Simulation summary

A N dopant on an O site in double perovskite La2MgGeO6 was studied in DD-RSH-CAM, where its triple donor level (2+/3+) above Ev equals 2.26 eV, its triple donor level (2+/3+) below Ec equals 4.83 eV, its acceptor level (-/0) above Ev equals 2.92 eV and its acceptor level (-/0) below Ec equals 4.18 eV.
Within HSE06, interstitial O in triclinic AgBi3O2(PO4)2 (No. 1) (remark: further charges may be stable) is found to have an acceptor level (-/0) above Ev of 1.32 eV, an acceptor level (-/0) below Ec of 2.40 eV, a double acceptor level (2-/-) above Ev of 1.49 eV and a double acceptor level (2-/-) below Ec of 2.23 eV.